Formula & Case & Method & Remark & Core-level C 1s binding-energy shift (relative to C bonded to 3 H and Si in gaseous SiMe3(NEt2)) [eV] \\
\hline
amorphous SiO2 surface with OH at an areal density of 4.1 nm⁻² & C atom (in C6H16NSi; bonded to 3 H and Si; one of 2 alike) of the adsorbed product of the step O-H* + SiMe3(NEt2) → O-SiMe2(NEt2)* + CH4, adsorbed at an areal density of 0.69/nm² & r2SCAN ΔSCF on r2SCAN+rVV10 geometries & not checked against measurements; one small patch, and a learned potential made the glass; the surface is metastable, as it has a lower form; the product may have lower forms & 0.18 \\